r²SCAN gives ZrH2Po [R3m, #160] a nearest-neighbour Zr–H distance of 2.12 Å, a closest H–H contact distance of 2.16 Å and a nearest-neighbour H–Po distance of 2.79 Å.
r²SCAN+rVV10 gives BaAu2InBi [I-4m2, #119] a closest Au–Au contact distance of 2.71 Å, a nearest-neighbour Au–Bi distance of 2.90 Å, a nearest-neighbour Au–In distance of 2.90 Å and a nearest-neighbour Ba–Au distance of 3.62 Å.
r²SCAN+rVV10 gives Rb2KAlAs2 [Ibam, #72] a nearest-neighbour Al–As distance of 2.54 Å, a nearest-neighbour K–As distance of 3.25 Å and a nearest-neighbour Rb–As distance of 3.40 Å.
r²SCAN+rVV10 predicts that Mg3O(OH)4 [P-3m1, #164] has a nearest-neighbour O–H distance of 0.96 Å and a nearest-neighbour Mg–O distance of 2.06 Å.
r²SCAN predicts that Li2Ta2Ir2GaAl [P-4m2, #115] has a nearest-neighbour Ir–Al distance of 2.64 Å, a nearest-neighbour Li–Ga distance of 2.64 Å, a nearest-neighbour Li–Ta distance of 2.64 Å and a nearest-neighbour Ta–Ir distance of 2.64 Å.
r²SCAN+rVV10 gives TlAg2BiI6 [R3, #146] a nearest-neighbour Ag–I distance of 3.01 Å, a nearest-neighbour Bi–I distance of 3.05 Å and a nearest-neighbour Tl–I distance of 3.37 Å.
r²SCAN gives BaSr3Zn3 [R-3m, #166] a closest Zn–Zn contact distance of 2.50 Å, a nearest-neighbour Sr–Zn distance of 3.31 Å and a nearest-neighbour Ba–Zn distance of 3.53 Å.
r²SCAN+rVV10 gives C5H4N2O5Pb [P2_1/c, #14] a nearest-neighbour Pb–O distance of 2.44 Å.